Calculated properties

Formula, Space group, Case, Method, Remark, Result
Co2Ag2Cu, R3m, "(11-20) slab, 5.3 Å thick film", PBEsol, -, net spin moment 0.71 Bohr magnetons per atom
Mg4ZnCd3S8, P1, -, SG4, doubtful: it includes the strain energy of another functional's geometry, heat of formation -0.95 eV per atom